Calculated properties

Within PET-MAD-S 1.6 (machine-learned potential), LaPtSiGe (Amm2, orthorhombic) is found to have a transverse speed of sound in a polycrystal of 2.223 km/s and an elastic Debye temperature of 270.3 K. Nb substituting for W in WMo2VTe8 (P-6m2) (1 in 4) was studied in rVV10 (remark: doubtful: the moment doesn't fit the electron count, so bands are partly filled on this k-mesh), where its net spin moment of the cell equals 4.118 μB and its largest spin moment on one atom equals 1.038 μB. A neutral missing Y atom (next to 3 Ge and 3 Se) in ordered Y$_{3}$GeSe$_{1.5}$S$_{0.5}$ (P$\bar{1}$, triclinic) (36 atoms/cell) was studied in r2SCAN, where its mean outward shift of the defect site's first shell of neighbours equals 0.005 Å and its largest shift of a host atom equals 0.069 Å. A neutral As vacancy (site 3 of 4) in InAl5P2As4 (P1) (24-atom cell) was studied in DD-RSH-CAM, where its calculated widest gap near the Fermi level equals 1.009 eV and its calculated gap between filled and empty levels equals 0.000 eV. Gd substituting for La in delafossite LaCuO2 (R-3m) (1 in 13) was studied in r2SCAN, where its net spin moment of the cell equals 7 μB and its largest spin moment on one atom equals 6.741 μB. Within CAM-B3LYP, Ru substituting for In in wolframite-type InVO4 (P2/c) (1 in 8) (remark: doubtful) is found to have a calculated widest gap near the Fermi level of 5.271 eV. Within PBEsol, niobium copper silicide (Nb$_{5}$Cu$_{4}$Si$_{4}$) (I4/m, tetragonal) is found to have a density of states within about 0.4 eV of the Fermi level of 0.338 states/eV per atom. Within rev-vdW-DF2, Co replacing Ni in intermetallic ScRhNiZn (F$\bar{4}$3m, cubic) (sublattice concentration 1/8) (remark: doubtful: it includes the strain energy of another functional's geometry) is found to have a substitution energy of 0.3 eV. KSbF$_{6}$ (Fm$\bar{3}$m, cubic) was studied in PBEsol+D3(BJ), where its calculated smallest direct gap equals 4.809 eV. Within HSEsol, neutral antisite Ge on the Pd sublattice in strontium palladium rhodium germanide (SrPdRhGe$_{2}$) (P4/nmm, tetragonal) (30 atoms/cell) is found to have a density of states within about 0.4 eV of the Fermi level of 0.286 states/eV per atom. ordered VSe$_{0.75}$S$_{0.25}$ (Pm, monoclinic) was studied in PET-OMat-S (machine-learned potential), where its bulk modulus equals 81 GPa. intermetallic CrMn$_{5}$ (Amm2, orthorhombic) was studied in PBEsol, where its density equals 8.616 g/cm³, its mean distance to the nearest neighbour equals 2.434 Å, its lattice constant a equals 4.012 Å, its lattice constant b equals 2.452 Å, its lattice constant c equals 12.80 Å and its mean distance from Mn to its 12 nearest neighbours equals 2.455 Å.